An O atom (bonded to 1 In, 1 Ga and 1 Zn; to 1 In, 1 Ga and 2 Zn without the defect; 3.99 Å from the defect) at interstitial H (charge +1; as a hydroxyl; nearest metals In at 2.6 Å, Ga at 2.6 Å, In at 3.0 Å, Ga at 3.0 Å and Zn at 3.5 Å) in a-InGaZnO₄ at a low density of 5.53 g/cm³ was studied in HSE06 on r2SCAN geometries (remark: such values missed their lab check; a learned potential made the glass; includes a lasting rearrangement of the glass), where its electric quadrupole coupling constant C_Q of the O-17 nucleus equals 3.13 MHz.